First-principles data

Crystal; Symmetry; Method; dip position in the reflection spectrum [nm]; Reflectance at the local minimum of the reflection spectrum [%]
orthorhombic NbTa14Ti; Cmmm; DFT (r2SCAN); 550; 35